Computed values

## monoclinic Sn$_3$Ge$_2$Si$_7$ (Cm), substitutional Ga impurity at the Ge site (next to 4 Si), sublattice concentration 1/6
HSE06 hybrid DFT results
D(E) averaged from about 0.4 eV below to about 0.4 eV above E$_F$: 0.056 states/eV per atom

## orthorhombic TiHfTe$_4$ (Imma), substitutional In impurity at the Hf site, sublattice concentration 1/4
vdW-DF3-opt2 results
D(E) averaged from about 0.4 eV below to about 0.4 eV above E$_F$: 0.458 states/eV per atom

## cubic GaCoIrSc (F-43m), substitutional Nb impurity at the Sc site, sublattice concentration 1/8
DFT (PBEsol) results
D(E) averaged from about 0.4 eV below to about 0.4 eV above E$_F$: 0.444 states/eV per atom
near-E$_F$ spin polarization: 21.97 %
total spin moment per cell: 1.914 Bohr magnetons
largest local magnetic moment (spin contribution): 0.316 Bohr magnetons

## trigonal BaSi$_2$, substitutional Sc impurity at the Ba site, Sc doping level: 11.1%
N12 results
D(E) averaged from about 0.4 eV below to about 0.4 eV above E$_F$: 0.403 states/eV per atom